Simulation summary

monoclinic RbVF<sub>4</sub>·2H<sub>2</sub>O (C2/c), T/K = 300 | r2SCAN+U | frequency below which phonons contribute 50% of κ<sub>L</sub> in 100 nm grains 57 cm⁻¹ | frequency below which phonons contribute 90% of κ<sub>L</sub> in 100 nm grains 329 cm⁻¹
hexagonal Na<sub>6</sub>WP<sub>4</sub> (P6<sub>3</sub>mc), holes in the valence band | HSE06 with spin–orbit coupling | maximum S²σ/τ at 300 K 17 ×10¹⁰ W/(m K² s) | maximum S²σ/τ at 600 K 24 ×10¹⁰ W/(m K² s) | maximum S²σ/τ at 900 K 31 ×10¹⁰ W/(m K² s)
monoclinic AgAlP<sub>2</sub>Se<sub>6</sub> (C2), electron carriers | HSE06 with spin–orbit coupling | S (300 K, doping 1e+18 cm⁻³) -326 μV/K | S (300 K, doping 1e+19 cm⁻³) -148 μV/K | S (300 K, doping 1e+20 cm⁻³) -43 μV/K | S (300 K, doping 1e+21 cm⁻³) -60 μV/K
monoclinic YAgSn<sub>2</sub>Se<sub>4</sub> (P2/m) | r2SCAN+rVV10 (remark: has imaginary modes; without LO-TO splitting) | top zone-centre optical mode 180 cm⁻¹
ScPtAl (Pnma) | r²SCAN | √⟨u²⟩ per Cartesian component for Sc at 0 K 0.047 Å | √⟨u²⟩ per Cartesian component for Pt at 0 K 0.032 Å | √⟨u²⟩ per Cartesian component for Al at 0 K 0.050 Å
triclinic CuSO<sub>4</sub>·H<sub>2</sub>O (P-1) | r²SCAN | mean force-constant self-term for Cu 205 N/m | mean force-constant self-term for H 258 N/m | mean force-constant self-term for S 1196 N/m | mean force-constant self-term for O 408 N/m
triclinic GaS<sub>2</sub> (P-1), holes in the valence band | r2SCAN with spin–orbit coupling (remark: The undoped crystal's own electrons and holes change the coefficient by 10 μV/K or more up to 10¹⁸ per cm³ at 900 K, and the second set's often at heavier doping and lower temperature too. Those values hang on the gap, and on giving electrons and holes the same relaxation time. r2SCAN usually makes a gap too narrow. HSE06 gives these bands a gap of 2.16 eV) | maximum S²σ/τ at 300 K 15 ×10¹⁰ W/(m K² s) | maximum S²σ/τ at 600 K 24 ×10¹⁰ W/(m K² s) | maximum S²σ/τ at 900 K 27 ×10¹⁰ W/(m K² s)
monoclinic Ni<sub>2</sub>MnPtO<sub>8</sub> (P2/m) | r2SCAN+U | Ni rms displacement from equilibrium along a, ⟨u_a²⟩^(1/2), at 298 K 0.061 Å | root mean square displacement (RMSD) of Ni along the crystallographic b axis at 298 K 0.051 Å | rms thermal displacement of Ni atoms parallel to c at 298 K 0.060 Å | Mn rms displacement from equilibrium along a, ⟨u_a²⟩^(1/2), at 298 K 0.065 Å | root mean square displacement (RMSD) of Mn along the crystallographic b axis at 298 K 0.054 Å | rms thermal displacement of Mn atoms parallel to c at 298 K 0.069 Å
orthorhombic MgCrBO<sub>4</sub> (Pnma), T/K = 600 | r2SCAN+U | median velocity of phonons carrying heat along the best-conducting direction 4.1 km/s | median relaxation time τ of the heat carriers in the direction of maximum thermal conductivity 3.8 ps
Ga4SbAs3 (P-43m) | HSE06 | high-frequency dielectric constant 11.8 | optical index n 3.43 | birefringence 0.000 | R (below E<sub>g</sub>) 0.301 | electronic polarizability α<sub>e</sub> 35.8 Å³ per formula unit
monoclinic iridium diphosphide (IrP<sub>2</sub>) (P2<sub>1</sub>/c), T/K = 600 | r²SCAN | lattice contribution to the thermal conductivity 24 W/m-K | lattice thermal conductivity κ<sub>l</sub> in the absence of isotopic disorder 24 W/m-K | lattice thermal conductivity at a grain size of 100 nm 11 W/m-K | phononic thermal diffusivity 9.3 mm²/s | volumetric heat capacity at constant volume 2.58 MJ/(m³ K) | anharmonic linewidth/frequency (heat-capacity-weighted, %) 0.73
monoclinic La<sub>3</sub>Ge<sub>3</sub>Cl<sub>2</sub> (C2/m), electron carriers | r2SCAN with spin–orbit coupling (remark: The undoped crystal's own electrons and holes change the coefficient by 10 μV/K or more up to 10²¹ per cm³ at 300 K, up to 10²¹ at 600 K and up to 10²¹ at 900 K, and the second set's often at heavier doping and lower temperature too. Those values hang on the overlap, and on giving electrons and holes the same relaxation time. r2SCAN can close a real gap. HSE06 gives these bands no gap) | S (900 K, doping 1e+18 cm⁻³) -32 μV/K | S (900 K, doping 1e+19 cm⁻³) -32 μV/K | S (900 K, doping 1e+20 cm⁻³) -31 μV/K | S (900 K, doping 1e+21 cm⁻³) -26 μV/K
orthorhombic Ba<sub>4</sub>MnRuO<sub>8</sub> (Cmmm) | r2SCAN+U (remark: has imaginary modes) | lowest phonon frequency ω<sub>min</sub> (imaginary shown as negative) -117 cm⁻¹ | largest phonon frequency in the Brillouin zone 685 cm⁻¹
TlAgSe (Pnma), holes | HSE06 with spin–orbit coupling | maximum S²σ/τ at 300 K 16 ×10¹⁰ W/(m K² s) | maximum S²σ/τ at 600 K 43 ×10¹⁰ W/(m K² s) | maximum S²σ/τ at 900 K 75 ×10¹⁰ W/(m K² s)
triclinic Ag<sub>2</sub>CuAsO<sub>4</sub> (P1) | r²SCAN (remark: signs depend on the cell's orientation) | EO coefficient r32 1.71 pm/V | EO coefficient r43 -1.69 pm/V | EO coefficient r51 1.43 pm/V | EO coefficient r41 -1.40 pm/V | EO coefficient r12 0.42 pm/V | EO coefficient r13 0.18 pm/V
YB2C2 (P4/mbm) | r2SCAN with spin–orbit coupling (remark: The undoped crystal's own electrons and holes change the coefficient by 10 μV/K or more up to 10²¹ per cm³ at 300 K, up to 10²¹ at 600 K and up to 10²¹ at 900 K, and the second set's often at heavier doping and lower temperature too. Those values, of which some even have their sign reversed, hang on the overlap, and on giving electrons and holes the same relaxation time. r2SCAN can close a real gap. HSE06 gives these bands no gap) | S<sub>a</sub> (undoped, 300 K) -2 μV/K | S<sub>a</sub> (undoped, 600 K) -4 μV/K | S<sub>a</sub> (undoped, 900 K) -6 μV/K | Seebeck coefficient along c at zero doping and T = 300 K -10 μV/K | Seebeck coefficient along c at zero doping and T = 600 K -21 μV/K | Seebeck coefficient along c at zero doping and T = 900 K -28 μV/K